Within HSE06, O vacancy with 2 added H atoms near the monoclinic HfO₂(001)/amorphous SiO₂ interface (1.5 Å from interface 1, on the monoclinic HfO₂ side) (remark: one site in one model; the passivant doesn't stay bonded at the defect; includes a wider rearrangement of the stack; its depth differs with its charge; not checked against measurements) is found to have a binding energy (positive if bound) relative to 2 separate atoms of interstitial H 4.7 Å into the monoclinic HfO2 (Fermi level at the VBM of monoclinic HfO2) of 0.80 eV.